formula  space group  system  theory  remark  LTC at 300 K with the defect modelled solely by its mass difference ΔM [W/m-K]  LTC at 300 K with the defect modelled solely by changes in interatomic force constants [W/m-K]
3C-silicon carbide  F4̄3m, cubic  Pt_C center, with 1 × 10²⁰ cm⁻³ of charge-neutral defects  HSE06 (partly with r2SCAN force constants) + T-matrix and Boltzmann transport  the same calculation in r2SCAN missed its lab check; from a small supercell, whose images affect the defect strongly  168  285